First-principles data

intermetallic Mg<sub>2</sub>Ag<sub>3</sub>Au<sub>2</sub> (space group No. 12); r²SCAN; R(450 nm): 68 %; R(550 nm): 81 %; R(633 nm): 86 %; R(650 nm): 86 %
Ta<sub>5</sub>Ge<sub>3</sub> (tantalum germanide) (space group No. 140); r²SCAN; R(450 nm): 50 %; R(550 nm): 52 %; R(633 nm): 55 %; R(650 nm): 55 %